Compound	Symmetry	Case	Theory	Remark	Binding energy of interstitial argon to the vacancy excluding ZPE (positive for attraction) [eV]	Zero-point-corrected vacancy binding energy E_bind of interstitial Ar (ZPE from r2SCAN, positive when binding is favorable) [eV]
TaC (tantalum carbide)	Fm-3m	Ar bound to the Ta vacancy, Ar coordination: 6 C + 12 Ta	PBEsol on rescaled r²SCAN geometries	not checked against measurements; the small cell strains the interstitial, raising its energy	6.35	6.35